Computed values

With MS0, we obtain for In5GaAlN7 (R3m, #160) (-0.5% [0001] uniaxial strain) a computed band gap of 0.8 eV.